Simulation summary

The Al PKA in Al2 O3 (corundum-type, single 42.8 eV recoil event in a cell of 190 atoms at 0 K, primary knock-on atom bonded to 6 O, launched ~3° off [0001] and 46° off the vector to a bonded neighbour, aimed to miss the Al atom 2.6 Å ahead by 0.1 Å) was studied in r2SCAN molecular dynamics, where its total number of atoms left in interstitial, off-lattice or antisite positions equals 2, its number of replacement atoms (excluding antisites) equals 0.00 and its final displacement of the primary knock-on atom equals 0.2 Å.